Simulation summary

crystal & space group & system & method & calculated E_gap (HOMO-LUMO) [eV] \\
\hline
CdHg6ZnSe8 & P-42m & neutral Hg vacancy (site 3 of 3), 32-atom cell & optB88-vdW & 0.000 \\